When a (11-20)-oriented rhombohedral Gd₂CCl surface [R-3m] (5.5 Å thin film) is calculated with HSE06, the density of states within about 0.2 eV of the Fermi level is 0.167 states/eV per atom, the spin polarisation near the Fermi level is 99.96 % and the largest spin moment on one atom is 7.126 μB.
When a (311)-oriented CaF2-type PtAl₂ surface (14.2 Å thin film) is calculated with BEEF-vdW, the density of states within about 0.2 eV of the Fermi level is 0.435 states/eV per atom.
We ran r²SCAN+SOC on a (110)-oriented tetragonal Hf₂VC₃ surface [I4/mmm] (6.7 Å thin film) and found that its density of states within about 0.2 eV of the Fermi level is 0.326 states/eV per atom.
We ran PBEsol on CaRh2Ge2 [P4/nmm] and found that its density of states within about 0.2 eV of the Fermi level is 0.451 states/eV per atom, its shear modulus (Hill average) is 36.22 GPa, its Young's modulus (Hill average) is 99.47 GPa, its elastic constant C11 is 172.2 GPa, its elastic constant C12 is 100.8 GPa and its elastic constant C13 is 114.9 GPa.
When the (11-20) surface of Zr6AlO [R-3] (4.2 Å film) is calculated with PBEsol, the density of states within about 0.2 eV of the Fermi level is 1.331 states/eV per atom.
We ran HSE06 on a (101)-oriented tetragonal Rh₃BSn surface [P4/mbm] (10.2 Å thin film) and found that its density of states within about 0.2 eV of the Fermi level is 0.263 states/eV per atom.
We ran TM on a (010)-oriented orthorhombic Pd₄Te surface [Fdd2] (13.2 Å thin film) and found that its density of states within about 0.2 eV of the Fermi level is 0.663 states/eV per atom.
When a (001)-oriented tetragonal HfPd₄Au₄ surface [I4/mmm] (5.8 Å thin film) is calculated with PBEsol, the density of states within about 0.2 eV of the Fermi level is 0.576 states/eV per atom.
We ran PBEsol on the (110) surface of FeCr2Se4 [C2/m] (10.2 Å film) and found that its density of states within about 0.2 eV of the Fermi level is 0.733 states/eV per atom, its spin polarisation near the Fermi level is 1.12 % and its largest spin moment on one atom is 2.774 μB.
When the (001) surface of CaIrGa4 [Pmma] (6.9 Å film) is calculated with r²SCAN+SOC, the density of states within about 0.2 eV of the Fermi level is 0.718 states/eV per atom.
We ran PBEsol on a (11-20)-oriented rhombohedral Zr₂Ni₃Sn₂ surface [R3m] (10.9 Å thin film) and found that its density of states within about 0.2 eV of the Fermi level is 0.760 states/eV per atom.
We ran mBEEF on ZrV2B2 [I4/mmm] and found that its density of states within about 0.2 eV of the Fermi level is 0.467 states/eV per atom.